Computed values

With TASK, we obtain for Cs2AuBi (Cmcm, orthorhombic) a calculated band gap Eg of 1.8 eV.
Calculations on Ca2MgNi4Ga3 (P-4m2, tetragonal) with DFT (r2SCAN) yield a calculated band gap Eg of 0.0 eV.
Calculations on Mo3S4Te2 (P3m1, trigonal) with vdW-DF3-opt2 yield a calculated band gap Eg of 0.0 eV.
With DFT (PBEsol), we obtain for ordered Sr1.5Ca1.5Zn (P2/m, monoclinic) a calculated band gap Eg of 0.0 eV.
With hybrid DFT (HSE06), we obtain for Hf2WSi2Ge (Cmmm, orthorhombic) a calculated band gap Eg of 0.0 eV.
With hybrid DFT (HSE06), we obtain for Mg3HfTi2Pd6 (Cmmm, orthorhombic) a calculated band gap Eg of 0.0 eV.
With r²SCAN+SOC, we obtain for RbHgTlCl6 (P312) (on the lattice of CsHgTlCl6) a calculated band gap Eg of 2.5 eV.
Calculations on MoMnAs (P4_2/mmc, tetragonal) with HISS yield a calculated band gap Eg of 0.0 eV.